First-principles data

With DFT (r2SCAN), we obtain for ZrNi4Ga in F-43m an intraband plasma frequency of 3.18 eV, a v_F,rms of 2.44 ×10⁵ m/s and a bulk resistivity × electron mean free path of 13.4 ×10⁻¹⁶ Ω m².
With r2SCAN+U+rVV10, we obtain for VInNa2Br6 in P1, No. 1 an effective mass of electrons at an angle of 12° to [1−11] of 1.4 m_0, an effective mass of electrons at an angle of 5° to [1−1−1] of 3.8 m_0 and an effective mass of electrons at an angle of 8° to [11−1] of 16 m_0.
With r2SCAN+rVV10 shifted to the HSE06 gap, we obtain for NpO5C in Imm2, No. 44 a direct optical absorption onset E_onset at 1 μm⁻¹ of 5.16 eV, a calculated absorption onset relative to the band gap of 1.61 eV, a direct optical absorption onset E_onset at 10 μm⁻¹ of 5.32 eV, an α_direct at λ = 589 nm of 0.00 per μm and a theoretical maximum power conversion efficiency of a 0.5 μm thick solar cell from direct absorption of 0.0 %.
Calculations on ThO2 in Pnma with DFT (r2SCAN) yield an E_hull of 134 meV per atom, a cohesive energy E_c of 7.93 eV per atom, a crystallographic density D_x of 10.65 g/cm3 and a spin-orbit-corrected formation energy per atom of -4.060 eV per atom. In the lab, ThO2 (Fm-3m) shows a cohesive energy of 8.022 eV per atom (heats of formation), a density of 9.9 g/cm³ and a formation enthalpy of -1222 kJ/mol (298 K).
With r2SCAN+U, we obtain for CrV2P3O12 in C2/c, No. 15 a bulk modulus B of 160 GPa.
With r2SCAN shifted to the HSE06 gap, we obtain for ZrPt2O6 in P-31m, No. 162 a refractive index at 589 nm (E ⊥ c) of 2.70 and a refractive index n_c at 589 nm of 2.51.
With DFT (r2SCAN), we obtain for Ru2SrBa3O9 in P-3m1, No. 164 a calculated E_g^dir of 1.34 eV.
With DFT (r2SCAN), we obtain for AuPtSr2 in Amm2, No. 38 a width of the photon-energy range with hyperbolic dispersion of 0.00 eV and an avg. Im ε_inter for λ from 800 to 2500 nm of 6.7.
With DFT (r2SCAN), we obtain for LaIr12B6 in R-3m an Im ε_inter at ħω = 3 eV of 19 and an Im ε_inter at ħω = 5 eV of 9.3.
With r2SCAN+rVV10, we obtain for Cd5AgCl12 in C2/m, No. 12 a formation energy per atom of -1.3 eV per atom.
Calculations on Ru2Ta in Pnma, No. 62 with DFT (r2SCAN) yield a bare intraband plasma frequency ħω_p of 3.60 eV, a minimum unscreened plasma energy over polarizations of 2.61 eV, a lowest plasmon energy of 11.59 eV, an α_s (opaque sample) of 40 %, a daylight transmittance of a 10 nm film of 12 % and a width of the photon-energy range with hyperbolic dispersion of 0.00 eV.
With r2SCAN+rVV10, we obtain for Ga3AsTe3 in Cm, No. 8 a 46 component of the elastic stiffness tensor in Voigt notation of 5.6 GPa.